First-principles data

Calculations on LaPt2Si (R-3m, No. 166) with BLYP+SOC yield a density of states within about 0.2 eV of the Fermi level of 0.462 states/eV per atom and a mean Fermi velocity of 5.547 10⁵ m/s.
Calculations on Sc2CrN3 (C2/m) with HSE06 hybrid DFT (remark: doubtful: the cell isn't fully relaxed) yield a net magnetic moment of 0.00 μB/atom.
With DFT (PBEsol), we obtain for RbCu4S3 (P4/mmm, No. 123) a density of 5.222 g/cm³, a mean distance to the nearest neighbour of 2.435 Å, a lattice constant a of 3.850 Å, a lattice constant c of 9.353 Å and a mean distance from the Rb site to its 20 nearest neighbours of 3.626 Å. In the lab, it shows a density of 4.975 g/cm³ (tetragonal, X-ray density) and a = 3.928, c = 9.43 Å (KCu4S3 type, single crystal, X-ray diffraction).
With r2SCAN meta-GGA, we obtain for InS (Pnnm, No. 58) ((001) plane strained biaxially by +1%) a static dielectric constant of 13.6.